Calculated properties

Within r²SCAN+rVV10, an interstitial S atom inside a free-standing 2H-MoS2 monolayer at +4% biaxial strain (remark: the same atoms are lower as another defect; not checked against measurements) is found to have a binding energy of the free neutral atom to the sheet (positive if bound) of -1.28 eV.
Within r²SCAN+rVV10, isolated Pd adatom on an unsupported 1T-HfS2 monolayer (remark: not checked against measurements) is found to have a binding energy of the free neutral atom to the sheet (positive if bound) of 3.68 eV.
Within rev-vdW-DF2, an adatom of Hf on free-standing monolayer 2H-MoSe2 (remark: the same atoms are lower as another defect; not checked against measurements) is found to have a binding energy of the free neutral atom to the sheet (positive if bound) of 2.30 eV.
Within r²SCAN+rVV10, substrate-free 1L h-BN with one adsorbed H atom (remark: not checked against measurements) is found to have a binding energy of the free neutral atom to the sheet (positive if bound) of 0.07 eV.
Within rev-vdW-DF2, free-standing InSe monolayer with an N adatom (remark: the same atoms are lower as another defect; not checked against measurements) is found to have a binding energy of the free neutral atom to the sheet (positive if bound) of 1.61 eV.
Within r²SCAN+rVV10, an adatom of Pt on free-standing monolayer 1T-SnS2 (remark: not checked against measurements) is found to have a binding energy of the free neutral atom to the sheet (positive if bound) of 5.01 eV.
Within hybrid DFT (HSE06), an adatom of Se on free-standing monolayer WSe2 (2H) under 2% biaxial compression (remark: not checked against measurements) is found to have a binding energy of the free neutral atom to the sheet (positive if bound) of 0.91 eV.
an adatom of Mo on the Se face on free-standing monolayer MoSSe (Janus 2H) was studied in rev-vdW-DF2 (remark: the same atoms are lower as another defect; not checked against measurements), where its binding energy of the free neutral atom to the sheet (positive if bound) equals 1.04 eV.
Co interstitial inside the layer of free-standing monolayer 2H-MoTe2 was studied in hybrid DFT (HSE06) (remark: not checked against measurements), where its binding energy of the free neutral atom to the sheet (positive if bound) equals 1.79 eV.
isolated O adatom on an unsupported 1T-PtSe2 monolayer was studied in hybrid DFT (HSE06) (remark: not checked against measurements), where its binding energy of the free neutral atom to the sheet (positive if bound) equals 3.00 eV.
an adatom of Ag on free-standing monolayer 2H-WS2 was studied in r²SCAN+rVV10 (remark: not checked against measurements), where its binding energy of the free neutral atom to the sheet (positive if bound) equals 0.71 eV.
Within r²SCAN+rVV10, free-standing GaSe monolayer with an Ga adatom (remark: not checked against measurements) is found to have a binding energy of the free neutral atom to the sheet (positive if bound) of 0.82 eV.
an adatom of H on the Se face on free-standing monolayer WSSe (Janus 2H) was studied in r²SCAN+rVV10 (remark: the same atoms are lower as another defect; not checked against measurements), where its binding energy of the free neutral atom to the sheet (positive if bound) equals 0.34 eV.
Within rev-vdW-DF2, an adatom of F on free-standing monolayer 1T-ZrS2 (remark: depends on the cell's size; not checked against measurements) is found to have a binding energy of the free neutral atom to the sheet (positive if bound) of 3.05 eV.